First-principles data

Within r²SCAN+U, Mn2TiO6 (Cm, #8) (remark: the magnetic order is undecided) is found to have a magnetization M of 0.44 μB/atom.

Within r2SCAN, HP-bismuth oxide is found to have a magnetization M of 0.00 μB/atom.

Within r²SCAN+rVV10, KHf2SbS6 (C2/m) is found to have a magnetization M of 0.00 μB/atom.

Within r²SCAN+rVV10, Au3TaSe4 (P-43m, #215) is found to have a magnetization M of 0.00 μB/atom.

Within r²SCAN+U, cuprous oxide (Fd-3m, #227) is found to have a magnetization M of 0.00 μB/atom.

MgAl2SiN4 (I-42m) was studied in r²SCAN+rVV10, where its magnetization M equals 0.00 μB/atom.

Within HSE06, pyrochlore lutetium pyrogermanate (Fd-3m, #227) is found to have a magnetization M of 0.00 μB/atom.

Sr2NdO3 (Immm, #71) was studied in r²SCAN+rVV10 (remark: 4f moments left out), where its magnetization M equals 0.00 μB/atom.

ZnAl2SiN4 (I-42m, #121) was studied in r2SCAN, where its magnetization M equals 0.00 μB/atom.

Ta9WRe3Ru2 (I4mm, #107) was studied in r2SCAN, where its magnetization M equals 0.00 μB/atom.

Within r2SCAN, Al4C3 (P-3m1) is found to have a magnetization M of 0.00 μB/atom.

Ca2Mg3ZnP4 (P-3m1, #164) was studied in r²SCANh, where its magnetization M equals 0.00 μB/atom.

CrRhMoO6 (P42nm) was studied in r²SCAN+U, where its magnetization M equals 0.00 μB/atom.

CdI (P63/mmc) was studied in r²SCAN+rVV10, where its magnetization M equals 0.00 μB/atom.

Within r2SCAN, KInSnP2 (R3m) is found to have a magnetization M of 0.00 μB/atom.

Ca3Al2Sb4 (I-42d) was studied in HSE06, where its magnetization M equals 0.00 μB/atom.

Within r2SCAN, RaPbDyTaO6 (P21/c, #14) (remark: 4f moments left out) is found to have a magnetization M of 0.00 μB/atom.

ThCr2Si2-type BaPd2As2 was studied in LDA, where its magnetization M equals 0.00 μB/atom.

Within r²SCAN+rVV10, ZnTeO3 (Pbca) is found to have a magnetization M of 0.00 μB/atom.

TiV4C5 (R-3m, #166) was studied in r2SCAN, where its magnetization M equals 0.00 μB/atom.

Ga4GeN5 (I-4, #82) was studied in r²SCAN+rVV10, where its magnetization M equals 0.00 μB/atom.

Within HSE06, LaIn3S6 (P21/m, #11) is found to have a magnetization M of 0.00 μB/atom.

MgNi3O4 (Pm-3m, #221) was studied in r²SCAN+U, where its magnetization M equals 0.00 μB/atom.

BaIn2O4 (P21/c, #14) was studied in r²SCAN+rVV10, where its magnetization M equals 0.00 μB/atom.

Nb3CuB3 (Cmcm) was studied in r2SCAN, where its magnetization M equals 0.00 μB/atom.

BeGeO3 (Aem2, #39) was studied in r2SCAN, where its magnetization M equals 0.00 μB/atom.

Cu2Al4Bi (I4/mmm, #139) was studied in r2SCAN, where its magnetization M equals 0.00 μB/atom.

Within r2SCAN, AgNbO3 (Pbcm) is found to have a magnetization M of 0.00 μB/atom.

Within OFR2, VMn2Fe (Fm-3m, #225) is found to have a magnetization M of 0.91 μB/atom.

Sc2Zr3Sb3 (P63/mcm) was studied in r2SCAN (remark: the magnetic order is undecided), where its magnetization M equals 0.00 μB/atom.

Within r2SCAN, PaOsGe (Pnma, #62) is found to have a magnetization M of 0.00 μB/atom.

In2AsP (I-42d) was studied in HSE06, where its magnetization M equals 0.00 μB/atom.